{"compound": "low-density a-InGaZnO₄ model with ρ = 4.75 g·cm⁻³", "system": "O atom (bonded to 2 In, 1 Ga and 1 Zn; 3.80 Å from the defect) at interstitial H (charge +1; as a hydroxyl; nearest metals Zn at 2.5 Å, In at 2.6 Å, Ga at 2.6 Å, Zn at 2.6 Å and Zn at 2.8 Å)", "method": "LAK on r2SCAN geometries", "remark": "such values missed their lab check; a learned potential made the glass; includes a lasting rearrangement of the glass", "¹⁷O quadrupolar coupling constant C_Q [MHz]": 1.14}